First-principles data

We ran r2SCAN meta-GGA on Ni$_2$PdW (space group I$\bar{4}$m2, no. 119) and found that its formation energy is 0.01 eV/atom.

We ran HSE06 hybrid DFT on Cd3Sn3S2Se4 (space group P-3m1) and found that its formation energy is -0.49 eV/atom.

When BiCd$_2$O$_6$Sc (space group R3, no. 146) is calculated with MS1 (remark: doubtful: it includes the strain energy of another functional's geometry), the formation energy is -1.66 eV/atom.

When Cs$_2$F$_6$GaLi (space group Fm$\bar{3}$m, no. 225) is calculated with SevenNet-0 (machine-learned potential), the formation energy is -2.75 eV/atom.

We ran DFT (PBEsol) on In$_2$Lu$_2$S (space group R$\bar{3}$m, no. 166) and found that its formation energy is -0.90 eV/atom.

We ran DFT-LDA on F$_6$LiNb (space group Fm$\bar{3}$m, no. 225) and found that its formation energy is -3.42 eV/atom.

We ran DFT (PBEsol) on Ba$_2$Ni$_2$O$_7$SSr$_4$ (space group P$\bar{1}$, no. 2) and found that its formation energy is -2.10 eV/atom.

When As$_2$CdCs$_2$Mg (space group P$\bar{4}$m2, no. 115) is calculated with DFT (PBEsol), the formation energy is -0.57 eV/atom.

We ran r2SCAN meta-GGA on Au$_4$BrClK$_4$Rb$_2$ (space group I$\bar{4}$m2, no. 119) and found that its formation energy is -0.90 eV/atom.

We ran r²SCAN+SOC on Mo4CuPt3 (space group Amm2) and found that its formation energy is -0.19 eV/atom.

When Cs$_2$I$_4$InK (space group P2/m, no. 10) is calculated with mBEEF, the formation energy is -1.51 eV/atom.

We ran r2SCAN meta-GGA on Ir$_2$Se$_4$Zn (space group Fd$\bar{3}$m, no. 227) and found that its formation energy is -0.48 eV/atom.